Calculated properties

B4 Co4 Th1 Y1 in P4/mmm was studied in r2SCAN+DMFT at 600 K with a fixed double counting (remark: with mostly assumed scattering), where its paramagnet's power factor at 600 K by DMFT equals 0.0 μW/(cm K²) and its paramagnet's electronic thermal conductivity at 600 K by DMFT equals 28.0 W/(m K).
Co1 Sc1 Sn1 in Pnma was studied in r2SCAN+DMFT at 600 K with a fixed double counting (remark: with mostly assumed scattering), where its paramagnet's power factor at 600 K by DMFT equals 0.1 μW/(cm K²) and its paramagnet's electronic thermal conductivity at 600 K by DMFT equals 9.2 W/(m K).
bcc Fe in Im-3m (double counting: fixed, bands: r2scan, kelvin: 600) was studied in r2SCAN+DMFT at 600 K with a fixed double counting, where its paramagnet's power factor at 600 K by DMFT equals 0.0 μW/(cm K²).
Mn6 Sn6 Y1 in P6/mmm was studied in r2SCAN+DMFT at 600 K with a fixed double counting, where its paramagnet's power factor at 600 K by DMFT equals 0.0 μW/(cm K²) and its paramagnet's electronic thermal conductivity at 600 K by DMFT equals 6.7 W/(m K).